Simulation summary

Cr2AlC(10-10) covered by V2AlC(10-10), fit 3 by r2SCAN+rVV10 -> work of interfacial separation 5.09 J m-2, minimum interfacial distance 1.97 Å, CPD -0.0563 eV